## amorphous ZnSnO3
r2SCAN on r2SCAN+rVV10 cells results
remark: a learned potential made the glass
static dielectric constant: 15.03
electronic dielectric constant: 4.12

## amorphous Ge2As3Se5
r2SCAN on r2SCAN+rVV10 cells results
remark: a learned potential made the glass
static dielectric constant: 9.21
electronic dielectric constant: 6.99